Simulation summary

According to ωB97X-D3(BJ), the gas-phase oxidative addition RhCl3 + NH3 → RhH(NH2)Cl3 (remark: a species has a lower, rearranged form) has a Hirshfeld charge of the rhodium atom in the product of 0.48 e.